Simulation summary

r²SCAN+rVV10 run on Ge(001)-(2×1) surface terminated with chlorine except at the reaction site, band of the antisymmetric Si-H stretch of SiH3 bonded to Ge (2 modes per cell) at the reacting site after the step SiH4(g) → SiH3* + H* (at the two atoms of one dimer (bare Ge and bare Ge)), cell covering 2.6 square nanometres (remark: not checked against measurements; the product may have lower forms) finished: integrated IR absorption intensity per cell, polarised along the surface normal = 1.2 km/mol